First-principles data

- gas-phase silylation TS for SiH$_{2}$I$_{2}$ + Si$_{2}$Cl$_{6}$ → SiH$_{2}$ISiCl$_{3}$ + SiCl$_{3}$I, singlet path: ωB97X-D3(BJ) distance between the Si and I atoms of the bond being made 2.49 Å, Mayer bond order of the incipient Si···I bond 0.91
- Me3SiNMe2 on the clean NiO(100) surface, coverage 0.73 per nm², intact: HSE06-D3//r²SCAN+rVV10 (remark: not checked against measurements; no Hubbard U) E$_{ads}$ (negative for stable adsorption) -1.30 eV
- amorphous In-Zn mixed oxide with a molar In-to-Zn ratio of 1:5, O atom (bonded to 2 In and 2 Zn; 3.04 Å from the defect) at interstitial H (charge -1; as H on metal; nearest metals In at 1.8 Å, Zn at 1.8 Å, Zn at 2.8 Å, Zn at 2.9 Å and Zn at 3.0 Å): HSE06 on r²SCAN geometries (remark: such values missed their lab check; a learned potential made the glass; usually not the lowest form at this charge) ¹⁷O quadrupole coupling constant (C_Q) 1.93 MHz
- isolated slab with 6 metal-atom layers built from bulk P21/c Hf$_{0.5}$Zr$_{0.5}$O$_{2}$ in the (001) orientation, Hf and Zr in alternate planes, 2×1 cell, bare, doped with 2 Sm for Hf and 1 O vacancy per 53 Å² cell, dopants in the middle layers: r²SCAN+rVV10 (remark: not checked against measurements; includes a rearrangement of a face; its sign can depend on which middle layer the dopants took) doping-induced change in the work function difference between faces (initially higher vacuum-level face minus initially lower) -0.58 eV
- interstitial B at the MoSi$_{2}$(110)/TaN(0001) coincidence interface (tetragonal MoSi$_{2}$, N-terminated WC-type TaN), one solute atom per 0.71 nm², matched at 4:9 surface cells, rotated by 0.1°, TaN strained by 2.8% and 2.5%: PBEsol (remark: the same calculation in r2SCAN missed its lab check; an idealized interface, with no sites tried inside the TaN; the fracture surfaces are metastable) Rice-Wang embrittlement energy per solute atom, signed negative for embrittlers and positive for cohesion enhancers, solute ending up on the TaN fracture surface -0.42 eV
- amorphous Ga-Zn oxide (Ga:Zn = 1:1), O atom (bonded to 1 Ga and 2 Zn at 1.86 to 2.04 Å), defect-free, quenched sample 4: HSE06 on r²SCAN geometries (remark: such values missed their lab check; a learned potential made the glass) ¹⁷O quadrupole coupling constant (C_Q) 4.39 MHz
- MgO, F on the O site adjacent to Sc on the Mg site, charge +1, spin 1/2, about C2v symmetry, nucleus: O with 5 Mg at 2.10 to 2.17 Å and 1 Sc at 2.12 Å, 2.12 Å from the atom with the most spin, mean of 2 alike: r²SCAN on HSE06 geometries ¹⁷O NQCC 0.86 MHz, Voronoi atomic spin population ρ 0.002 electrons
- [Cu(H$_{2}$PO$_{4}$)$_{2}$(H$_{2}$O)]− in water, trigonal planar, singlet, ligand bound by 2 phosphoryl O, protonated at phosphoryl O ×4; ligand, in any protonation state: phosphate: B3LYP-D4/C-PCM with 12 explicit outer waters average distance from copper to the bound phosphoryl oxygen 2.035 Å, average Cu–OH₂ bond length 2.052 Å, n$_{HB}$ donated to outer-shell waters 4, number of hydrogen bonds accepted from outer-sphere water molecules 7
- OH adsorbed on β-Si3N4(0001) with 6.0 Si-H and 6.0 NH per nm², coverage 0.67 per nm², intact: r²SCAN+rVV10 (remark: not checked against measurements; at best metastable, as a reacted form is lower in r2SCAN+rVV10; a bond of the surface opens) E$_{ads}$ (negative for stable adsorption) -1.29 eV
- clean Si(111)-2×2 with adatoms, reaction SnCl4(g) → SnCl3* + Cl* (dissociative adsorption; SnCl3 goes to the Si rest atom and Cl to the Si adatom) at an adatom and the nearest rest atom (bare Si and bare Si), 1.54 nm² cell: HSE06-D3(BJ)//r²SCAN+rVV10 (remark: its k-points omit Γ, so the gap may be too wide) calculated E$_{gap}$ (thin slab, incl. surface states, before reaction) 1.11 eV, vacuum-aligned highest occupied eigenvalue of the initial slab -5.26 eV, slab LUMO energy relative to vacuum before the reaction step -4.15 eV, calculated post-reaction bandgap of the thin slab with surface states included and the products still adsorbed 1.01 eV
- ZrCl$_{4}$ + bare diamond(100)-(2×1) symmetric-dimer system, coverage 0.99 per nm², intact: rev-vdW-DF2//r²SCAN+rVV10 (remark: the same calculation in r2SCAN+rVV10 missed its lab check; partly dissociated, with a bond stretched by over 18%) E$_{ads}$ (negative for stable adsorption) -1.41 eV
- amorphous In-Ga oxide (In:Ga = 2:1), O atom (bonded to 3 In and 1 Ga; to 2 In and 1 Ga without the defect; 2.21 Å from the defect) at interstitial H (charge -1; as H on metal; nearest metals Ga at 1.8 Å, In at 1.9 Å, Ga at 2.5 Å, Ga at 2.9 Å and Ga at 3.1 Å): LAK on r²SCAN geometries (remark: such values missed their lab check; a learned potential made the glass; usually not the lowest form at this charge) ¹⁷O quadrupole coupling constant (C_Q) -2.18 MHz